First-principles data

Compound, Space group, Case, Functional, Result
Cr0.762Mo0.238Si2, P6222, random solid solution, DFT-r2SCAN, mean Mo–Si NN distance 2.56 Å; mean Cr–Si NN distance 2.52 Å
Mg2Ge0.943C0.057, Fm-3m, random solid solution, DFT-r2SCAN, mean Mg–Ge NN distance 2.75 Å; mean Mg–C NN distance 2.57 Å